DFT results

Crystal & Symmetry & System & Theory & Remark & Result \\
\hline
orthorhombic MgRuSi$_4$ & Fmmm & neutral magnesium vacancy (V$_{\mathrm{Mg}}$), 24-atom cell, from the pure elements & DFT (r2SCAN) & - & formation energy 1.26 eV \\
tetragonal BaGa$_3$Si & I4mm & neutral barium self-interstitial (Ba$_{\mathrm{i}}$), 45-atom cell & hybrid DFT (HSE06) & - & density of states within about 0.4 eV of the Fermi level 0.258 states/eV per atom \\
monoclinic Na$_2$Ni$_2$S$_4$Ti & C2/m & (010) slab, 3.5 Å film & optB88-vdW & doubtful: it includes the strain energy of another functional's geometry & surface energy 0.65 J/m² \\
monoclinic Ga$_3$InSe$_4$Te$_2$ & Cm & - & PET-OMat-S (machine-learned potential) & - & formation energy -0.46 eV per atom \\
orthorhombic Pt$_2$Ru$_3$W$_3$ & Pmmm & neutral platinum antisite on the tungsten site (Pt$_{\mathrm{W}}$) (next to 4 Pt, 4 Ru and 4 W), 32-atom cell & DFT (PBEsol) & - & density of states within about 0.4 eV of the Fermi level 0.654 states/eV per atom \\
AlBiSe & - & two-dimensional crystal & DFT-LDA & - & electron affinity 3.61 eV \\
Au5In3 & Cmcm & Zn substituting for In (7-fold site), 1 in 12 & DFT (r2SCAN) & doubtful: it includes the strain energy of another functional's geometry & substitution energy 0.46 eV \\
Mo6Ag & Fmmm & (010) surface, 11.0 Å film & BEEF-vdW & - & work function 4.71 eV \\
rhombohedral CaIn$_4$La$_2$Sr & R$\bar{3}$m & substitutional tin impurity at the indium site (Sn$_{\mathrm{In}}$) (14-fold site), 1 in 16 & DFT (r2SCAN) & - & density of states within about 0.4 eV of the Fermi level 0.607 states/eV per atom \\
tetragonal Cl$_4$Cs$_2$Mg & I4/mmm & (100) slab, 7.6 Å film & DFT (r2SCAN) & - & electron affinity 1.19 eV \\
rhombohedral SnY$_4$Zn$_3$ & R$\bar{3}$m & (10$\bar{1}$0) slab, 7.3 Å film & WC & doubtful: it includes the strain energy of another functional's geometry & surface energy 1.44 J/m² \\
orthorhombic Cu$_2$Se$_3$Si & Imm2 & - & PET-MAD-S 1.6 (machine-learned potential) & - & formation energy -0.35 eV per atom \\
hexagonal MoRu$_2$ & P6$_3$/mmc & (0001) slab, 6.5 Å film & hybrid DFT (HSE06) & doubtful: it includes the strain energy of another functional's geometry & surface energy 2.21 J/m² \\
rhombohedral Fe$_4$Mn$_2$Ni & R$\bar{3}$m & (10$\bar{1}$1) slab, 10.5 Å film & DFT (PBEsol) & doubtful & density of states within about 0.2 eV of the Fermi level 1.333 states/eV per atom; spin polarisation near the Fermi level -4.52 %; largest spin moment on one atom 2.947 μB \\
tetragonal GaRhSr & P4/nmm & (100) slab, 17.4 Å film & HISS & doubtful: it includes the strain energy of another functional's geometry & surface energy 1.05 J/m² \\
tetragonal Ge$_2$LaNiRu & I$\bar{4}$m2 & - & SevenNet-l3i5 (machine-learned potential) & - & bulk modulus 105 GPa \\
tetragonal FeGa$_3$ & P4$_2$/mnm & substitutional platinum impurity at the gallium site (Pt$_{\mathrm{Ga}}$) (3-fold site), 8.33% Pt & WC & doubtful: the moment doesn't fit the electron count, so bands are partly filled on this k-mesh & calculated gap between filled and empty levels 0.000 eV \\
hexagonal C$_2$CuGaHf$_4$ & P$\bar{6}$m2 & substitutional lithium impurity at the copper site (Li$_{\mathrm{Cu}}$), 1 in 4 & hybrid DFT (HSE06) & - & density of states within about 0.4 eV of the Fermi level 0.404 states/eV per atom \\
Pt3AgCu2Al2 & Pmmm & neutral Cu-on-Al antisite, 32-atom cell & HISS & - & density of states within about 0.4 eV of the Fermi level 0.190 states/eV per atom \\
orthorhombic CdMgSe$_3$Zn & Imm2 & (010) slab, 4.2 Å film & r2SCAN+D3(BJ) & - & calculated smallest direct gap 2.677 eV \\
Mn2CoAl & F-43m & - & PBEsol+DMFT & - & largest lasting moment of a d shell in the paramagnet 3.168 μB; largest instantaneous moment of a d shell 3.421 μB \\
tetragonal Cu$_5$ScSn$_2$ & P4/mmm & substitutional yttrium impurity at the scandium site (Y$_{\mathrm{Sc}}$), 1 in 4 & r2SCAN+SOC & - & density of states within about 0.4 eV of the Fermi level 0.313 states/eV per atom \\
orthorhombic CoPTe & Pmn2$_1$ & (100) slab, 3.6 Å film & DFT (PBEsol) & - & surface energy 1.03 J/m² \\
monoclinic CoGe$_2$Pt & P2$_1$/m & substitutional ruthenium impurity at the cobalt site (Ru$_{\mathrm{Co}}$), 1 in 8 & DFT (PBEsol) & - & substitution energy 0.23 eV \\
monoclinic BaIr$_4$Sr$_3$ & Pm & - & BEEF-vdW & - & volume 29.4 Å³ per atom \\
zircon GdO$_4$V & - & (100) slab, 3.6 Å film & DFT (PBEsol) & - & electron affinity 3.92 eV \\
tetragonal Co$_2$Si$_2$Zr & I4/mmm & - & TM & - & density of states within about 0.4 eV of the Fermi level 0.519 states/eV per atom \\
hexagonal CaSb & P6$_3$/mmc & (10$\bar{1}$0) slab, 4.1 Å film & DFT (PBEsol) & doubtful & work function 2.92 eV \\
TiSn2TaS8 & - & neutral S vacancy (next to 2 Sn and 1 Ti) in a sheet, 36-atom cell & DFT (r2SCAN) & - & height between the outermost atoms 3.215 Å; mean outward shift of the defect site's first shell of neighbours 0.036 Å; largest shift of a host atom 0.468 Å \\
tetragonal CuFe$_2$Hf$_3$ & P4/mmm & neutral copper antisite on the iron site (Cu$_{\mathrm{Fe}}$), 24-atom cell, from the pure elements & DFT (r2SCAN) & doubtful: the cells may be in different spin or electronic states, so their differences needn't come from the stated change & formation energy -0.23 eV \\
monoclinic As$_3$Co$_2$Cu$_2$Lu$_2$P & C2 & - & SevenNet-l3i5 (machine-learned potential) & - & formation energy -0.59 eV per atom \\
orthorhombic GeO$_7$Sc$_2$Si & Imma & - & LAK & doubtful: it includes the strain energy of another functional's geometry & formation energy -3.11 eV per atom \\